When CH3C(O)CHCCH2* on Mo(321) is calculated with RPBE//rev-vdW-DF2 (remark: the same calculation in rev-vdW-DF2 missed its lab check on binding energies), the harmonic ΔG_ads at 200 °C, 10 Pa is -1.38 eV, the harmonic ΔG_ads at 300 °C, 10 Pa is -1.05 eV and the harmonic ΔG_ads at 400 °C, 10 Pa is -0.73 eV. We ran RPBE//rev-vdW-DF2 on Al(CH3)3 adsorbed on Rh(211) (remark: the same calculation in rev-vdW-DF2 missed its lab check on binding energies; some starts fell apart, so it may be short-lived) and found that its harmonic ΔG_ads at 200 °C, 10 Pa is 0.65 eV, its harmonic ΔG_ads at 300 °C, 10 Pa is 0.94 eV and its harmonic ΔG_ads at 400 °C, 10 Pa is 1.23 eV. We ran optB88-vdW//rev-vdW-DF2 on H2 adsorbed on Pt(111) (remark: the same calculation in rev-vdW-DF2 missed its lab check on binding energies) and found that its harmonic ΔG_ads at 200 °C, 10 Pa is 0.63 eV, its harmonic ΔG_ads at 300 °C, 10 Pa is 0.77 eV and its harmonic ΔG_ads at 400 °C, 10 Pa is 0.90 eV. When NH3 adsorbed on Co(0001) is calculated with RPBE//rev-vdW-DF2 (remark: the same calculation in rev-vdW-DF2 missed its lab check on binding energies), the harmonic ΔG_ads at 200 °C, 10 Pa is 0.73 eV, the harmonic ΔG_ads at 300 °C, 10 Pa is 0.95 eV and the harmonic ΔG_ads at 400 °C, 10 Pa is 1.16 eV. When SiHF3 on Si-terminated tetragonal WSi2(112) is calculated with rev-vdW-DF2 (remark: this method missed its lab check on binding energies), the harmonic ΔG_ads at 200 °C, 10 Pa is 0.87 eV, the harmonic ΔG_ads at 300 °C, 10 Pa is 1.08 eV and the harmonic ΔG_ads at 400 °C, 10 Pa is 1.29 eV. When PF3 adsorbed on Si-terminated MnP-type RhSi(011) (axes b < a < c) is calculated with r2SCAN+rVV10//rev-vdW-DF2 (remark: the same calculation in rev-vdW-DF2 missed its lab check on binding energies), the harmonic ΔG_ads at 200 °C, 10 Pa is -0.19 eV, the harmonic ΔG_ads at 300 °C, 10 Pa is 0.06 eV and the harmonic ΔG_ads at 400 °C, 10 Pa is 0.30 eV. We ran rev-vdW-DF2 on Al(CH3)ClI adsorbed on the Al/Sc-terminated Al3Sc(111) surface (remark: this method missed its lab check on binding energies; some starts fell apart, so it may be short-lived) and found that its harmonic ΔG_ads at 200 °C, 10 Pa is -0.73 eV, its harmonic ΔG_ads at 300 °C, 10 Pa is -0.46 eV and its harmonic ΔG_ads at 400 °C, 10 Pa is -0.20 eV. When AlH2(Me-amd)* on Ni(111) (Me-amd: N,N'-dimethylacetamidinate) is calculated with rev-vdW-DF2 (remark: this method missed its lab check on binding energies; some starts fell apart, so it may be short-lived), the harmonic ΔG_ads at 200 °C, 10 Pa is -0.57 eV, the harmonic ΔG_ads at 300 °C, 10 Pa is -0.25 eV and the harmonic ΔG_ads at 400 °C, 10 Pa is 0.07 eV.